We ran r²SCAN on an O atom (bonded to 2 Ga and 1 Zn; 3.03 Å from the defect) at interstitial H (charge -1; as H on metal; nearest metals Ga at 1.6 Å, Zn at 1.8 Å, Zn at 3.0 Å, Ga at 3.4 Å and Ga at 3.4 Å) in non-crystalline Ga-Zn oxide of metal composition Ga:Zn = 2:1 (remark: not checked against measurements; a learned potential made the glass; usually not the lowest form at this charge; without the cell's charged background, about 0.2 eV higher per unit of positive charge; with the core hole its sign may differ) and found that its O 1s binding energy shift in the initial-state approximation, relative to the O mean in the pristine film is -0.74 eV and its ΔE_B(O 1s, initial state) with respect to the same site in the defect-free cell is -0.23 eV.
We ran r²SCAN on an O atom (bonded to 2 Ga and 1 Zn; 3.20 Å from the defect) at an O vacancy (charge +2; the missing O was bonded to 1 In and 2 Zn; nearest metals Zn at 2.0 Å, In at 2.2 Å, Zn at 2.4 Å, Ga at 2.7 Å and Ga at 2.7 Å) in amorphous form of InGaZnO₄ (remark: not checked against measurements; a learned potential made the glass; without the cell's charged background, about 0.2 eV higher per unit of positive charge; with the core hole its sign may differ) and found that its O 1s binding energy shift in the initial-state approximation, relative to the O mean in the pristine film is -0.05 eV and its ΔE_B(O 1s, initial state) with respect to the same site in the defect-free cell is -0.01 eV.
When an O atom (bonded to 2 Ga and 1 Zn; 3.69 Å from the defect) at interstitial H (charge +1; as a hydroxyl; nearest metals Ga at 2.2 Å, Ga at 2.4 Å, Zn at 2.5 Å, Zn at 2.7 Å and Zn at 2.9 Å) in non-crystalline Ga-Zn oxide of metal composition Ga:Zn = 1:2 is calculated with r²SCAN (remark: not checked against measurements; a learned potential made the glass; without the cell's charged background, about 0.2 eV higher per unit of positive charge; with the core hole its sign may differ), the O 1s binding energy shift in the initial-state approximation, relative to the O mean in the pristine film is 0.47 eV and the ΔE_B(O 1s, initial state) with respect to the same site in the defect-free cell is 0.29 eV.